Experiment gives K3SiTe3 (C2/m) a density of 3.36 g/cm³ (monoclinic, directly measured). Within r²SCAN+rVV10, K3SiTe3 (No. 12) is found to have a mass per unit volume of 3.43 g/cm^3, a formation energy ΔEcp relative to the most competing phases of -83 meV atom⁻¹ and a crystal binding energy relative to isolated atoms of 3.13 eV/atom.
Within r2SCAN, the (40-1) surface of Pd-Cu compound Pd4Cu3 (No. 12) is found to have a surface energy per unit area of 1.65 J/m^2.
Within a fit to the RPA's screening (on r²SCAN's bands), zinc-blende AlAs (F-43m) is found to have a screening parameter μ of 1.17 Å⁻¹.
Within HSEsol, barium palladium oxide (Ba4PdO6) (No. 167) is found to have a net magnetization of 0.00 μB/atom.